Calculated properties

Task: estimate the r2SCAN result for a N-for-O substitution (N_{O}) (site 5 of 7) in LaO7Ti3 [P21/m] (1 in 28) (remark: doubtful: a missing or small moment may come from starting with too little spin, or none).
Answer: mean density of states in a window of roughly ±0.4 eV centred on E_F 0.213 states/eV per atom

Q: What does PBEsol give for a neutral Ga vacancy (9-fold site) in YPd6Ga4 [P-6m2] (33-atom cell)?
A: The mean density of states in a window of roughly ±0.4 eV centred on E_F is 0.402 states/eV per atom.

Q: What does PBEsol give for a neutral vacancy on the Fe sublattice (V_{Fe}) in FeNb2 [I4/mmm] (27-atom cell)?
A: The mean density of states in a window of roughly ±0.4 eV centred on E_F is 0.985 states/eV per atom, the spin polarisation in the vicinity of the Fermi level is 19.07 %, the total magnetic moment per cell is 4.433 Bohr magnetons and the largest local magnetic moment (spin contribution) is 1.202 Bohr magnetons.

Task: estimate the r2SCAN result for Al2Ga19Ir6Sc3 [C2] (close pair).
Answer: mean density of states in a window of roughly ±0.4 eV centred on E_F 0.398 states/eV per atom

Q: What does HSE06 give for an Ir-for-Pt substitution (Ir_{Pt}) (next to 8 Pt and 4 Zn) in Pd2Pt5Zn [I4/mmm] (1 in 25)?
A: The mean density of states in a window of roughly ±0.4 eV centred on E_F is 0.625 states/eV per atom.

Q: What does vdW-DF-C09 give for a Bi-for-Sb substitution (Bi_{Sb}) in Au2Ca2PSb [P3m1] (1 in 9) (remark: doubtful)?
A: The mean density of states in a window of roughly ±0.4 eV centred on E_F is 0.248 states/eV per atom.

Task: estimate the HSE06 result for a neutral vacancy on the Si sublattice (V_{Si}) (next to 5 Hf, 1 Mo and 3 Ta) in Hf2MoSi2Ta [Pmn21] (24-atom cell).
Answer: mean density of states in a window of roughly ±0.4 eV centred on E_F 0.341 states/eV per atom

Q: What does HSE06 give for B4CeNi [I4/mmm]?
A: The mean density of states in a window of roughly ±0.4 eV centred on E_F is 0.422 states/eV per atom.

Q: What does HSE06 give for substitutional Cr (Cr_{Sn}) in alpha-Sn (1 in 32)?
A: The mean density of states in a window of roughly ±0.4 eV centred on E_F is 0.156 states/eV per atom and the largest local magnetic moment (spin contribution) is 3.925 Bohr magnetons.

Task: estimate the r2SCAN result for a neutral vacancy on the Nb sublattice (V_{Nb}) (4-fold site) in Ga2Nb5Sb [I4/mcm] (32-atom cell).
Answer: mean density of states in a window of roughly ±0.4 eV centred on E_F 0.456 states/eV per atom

Q: What does PBEsol give for AsC2SeZr4 [P-6m2]?
A: The mean density of states in a window of roughly ±0.4 eV centred on E_F is 0.401 states/eV per atom.

Q: What does HSE06 give for a Si-for-Bi substitution (Si_{Bi}) (site 2 of 2) in BiPd3 [Pmma] (1 in 8)?
A: The mean density of states in a window of roughly ±0.4 eV centred on E_F is 0.397 states/eV per atom.

Q: What does r2SCAN+SOC give for HgIn9Ti4 [Pm] (far pair) (remark: doubtful: the average over energy may be far from the value at the Fermi level itself, and can even change the other way)?
A: The mean density of states in a window of roughly ±0.4 eV centred on E_F is 0.678 states/eV per atom.

Task: estimate the optB88-vdW result for Co2Ge3Ni2Si5 [Cm].
Answer: mean density of states in a window of roughly ±0.4 eV centred on E_F 0.251 states/eV per atom

Q: What does MS-PBEl give for N4Nb2TaV [P-6m2] (remark: doubtful: the average over energy may be far from the value at the Fermi level itself, and can even change the other way)?
A: The mean density of states in a window of roughly ±0.4 eV centred on E_F is 0.151 states/eV per atom.

Task: estimate the HSE06 result for F5PdPt [C2/c].
Answer: mean density of states in a window of roughly ±0.4 eV centred on E_F 0.322 states/eV per atom

Q: What does BEEF-vdW give for Ga substituting for Sn (4-fold site) in Ca2Rh4Sn3Sb [C222] (1 in 9)?
A: The mean density of states in a window of roughly ±0.4 eV centred on E_F is 0.515 states/eV per atom.

Q: What does SOGGA give for a Pb-for-Sn substitution (Pb_{Sn}) (site 1 of 3) in ordered Sn0.3Ge0.6Si0.1 [Cm] (1 in 9)?
A: The mean density of states in a window of roughly ±0.4 eV centred on E_F is 0.072 states/eV per atom.

Task: estimate the PBEsol result for a neutral vacancy on the Sc sublattice (V_{Sc}) in MgSc3Se8Y3 [R-3m] (30-atom cell).
Answer: mean density of states in a window of roughly ±0.4 eV centred on E_F 0.262 states/eV per atom

Task: estimate the PBEsol result for GeMn2Pt [P4/mmm].
Answer: mean density of states in a window of roughly ±0.4 eV centred on E_F 0.695 states/eV per atom, spin polarisation in the vicinity of the Fermi level -13.81 % and largest local magnetic moment (spin contribution) 2.527 Bohr magnetons

Q: What does HSE06 give for a neutral vacancy on the Zr sublattice (V_{Zr}) (13-fold site) in RhSb2Zr6 [P31m] (27-atom cell)?
A: The mean density of states in a window of roughly ±0.4 eV centred on E_F is 0.690 states/eV per atom.

Task: estimate the PBEsol result for a Sn-for-Ir substitution (Sn_{Ir}) in Hf2IrNZr [Cmcm] (1 in 6).
Answer: mean density of states in a window of roughly ±0.4 eV centred on E_F 0.575 states/eV per atom

Task: estimate the vdW-DF result for a neutral Fe antisite on the Co site (Fe_{Co}) (next to 6 Co, 7 Fe and 1 Pt) in Co7Fe5Pt2 [C2/m] (28-atom cell).
Answer: mean density of states in a window of roughly ±0.4 eV centred on E_F 0.874 states/eV per atom, spin polarisation in the vicinity of the Fermi level -58.79 %, total magnetic moment per cell 53.52 Bohr magnetons and largest local magnetic moment (spin contribution) 2.813 Bohr magnetons

Task: estimate the optB86b-vdW result for a neutral vacancy on the Ca sublattice (V_{Ca}) in Ca2Ir3Si [R-3m] (24-atom cell).
Answer: mean density of states in a window of roughly ±0.4 eV centred on E_F 0.781 states/eV per atom